DFT results

According to r²SCAN on HSE06 geometries, a substitutional Y impurity at the Si site in beta-silicon nitride (charge 0, spin 1/2, about Cs symmetry, nucleus: Si with 4 N at 1.71 to 1.75 Å, 1.73 Å from the atom with the most spin) has a N↑ − N↓ in the atom's Voronoi cell of -0.004 electrons. At the HSE06 level, a defect pair of Ge on a lattice site and Zn on a lattice site in diamond cubic silicon [Fd-3m] (charge 0, spin 1, about Cs symmetry, nucleus: Si with 4 Si at 2.36 to 2.37 Å, 6.68 Å from the atom with the most spin, mean of 2 alike) (remark: the ground state is unsure) shows a N↑ − N↓ in the atom's Voronoi cell of 0.032 electrons, a l = 0 projected spin population in the atom's PAW sphere of 0.002 electrons, an atomic p spin population ρp (PAW sphere) of 0.014 electrons and a d-orbital spin population in the atom's PAW sphere of 0.001 electrons. According to DD-PBE0 on HSE06 geometries, a defect pair of a substitutional Mg impurity at the Si site and H in an interstitial position in 4H-silicon carbide (4H polytype, charge 0, spin 1/2, on the quasi-cubic site of Si, about C1 symmetry, nucleus: Si with 4 C at 1.86 to 1.91 Å, 1.87 Å from the atom with the most spin) has a N↑ − N↓ in the atom's Voronoi cell of 0.005 electrons. At the r²SCAN on HSE06 geometries level, O on C's site in C [Fd-3m] (charge +1, spin 1/2, about C3v symmetry, nucleus: C with 4 C at 1.53 to 1.55 Å, 2.32 Å from the atom with the most spin, mean of 3 alike) shows a N↑ − N↓ in the atom's Voronoi cell of 0.039 electrons. According to r²SCAN on HSE06 geometries, a substitutional Fe impurity at the Si site in alpha-quartz silica (charge +1, spin 3/2, about C2 symmetry, nucleus: Si with 4 O at 1.59 to 1.66 Å, 3.21 Å from the atom with the most spin, mean of 2 alike) has a N↑ − N↓ in the atom's Voronoi cell of 0.015 electrons. According to r²SCAN on HSE06 geometries, a substitutional Zr impurity at the Hf site in monoclinic hafnium oxide (charge -1, spin 1/2, about C1 symmetry, nucleus: O with 3 Hf at 2.12 to 2.24 Å and 1 Zr at 2.25 Å, 2.25 Å from the atom with the most spin) has a N↑ − N↓ in the atom's Voronoi cell of 0.067 electrons. At the r²SCAN on HSE06 geometries level, a substitutional Cr impurity at the Ga site in β-gallium oxide [C2/m] (charge +2, spin 1/2, on the Ga site with 4 O at a mean 1.84 Å, about Cs symmetry, nucleus: O with 1 Cr at 1.71 Å and 2 Ga at 1.92 to 2.13 Å, 1.71 Å from the atom with the most spin, mean of 2 alike) shows a N↑ − N↓ in the atom's Voronoi cell of 0.001 electrons. According to HSE06, a vacancy of O next to a vacancy of Si in HfSiO4 [I41/amd] (charge -3, spin 1/2, about Cs symmetry, nucleus: Hf with 7 O at 1.98 to 2.37 Å, 3.64 Å from the atom with the most spin) has a N↑ − N↓ in the atom's Voronoi cell of 0.194 electrons, a l = 0 projected spin population in the atom's PAW sphere of 0.003 electrons, an atomic p spin population ρp (PAW sphere) of 0.005 electrons and a d-orbital spin population in the atom's PAW sphere of 0.099 electrons. At the DD-PBE0 on HSE06 geometries level, a defect pair of N on the O site and an O vacancy in disilicon dinitride oxide [Cmc2_1] (charge 0, spin 1/2, about Cs symmetry, nucleus: Si with 1 O at 1.62 Å and 3 N at 1.72 to 1.73 Å, 3.85 Å from the atom with the most spin, mean of 2 alike) shows a N↑ − N↓ in the atom's Voronoi cell of 0.000 electrons. At the DD-PBE0 on HSE06 geometries level, a vacancy of Ge in zinc-blende SiGe [F-43m] (an ordered alloy, charge -3, spin 1/2, about C2v symmetry, nucleus: Si with 4 Ge at 2.41 to 2.46 Å, 4.39 Å from the atom with the most spin, mean of 2 alike) (remark: a lower, rearranged state exists; the state is in doubt) shows a N↑ − N↓ in the atom's Voronoi cell of 0.042 electrons. According to PBEsol on HSE06 geometries, a substitutional La impurity at the Zr site in ordered Hf0.5Zr0.5O2 [Pc] (polar orthorhombic phase, Hf and Zr in alternate (001) planes, charge +1, spin 1, about C1 symmetry, nucleus: Hf with 7 O at 2.02 to 2.31 Å, 5.14 Å from the atom with the most spin) (remark: a lower, rearranged state exists; the defect's images may have set the spin's place) has a N↑ − N↓ in the atom's Voronoi cell of -0.007 electrons.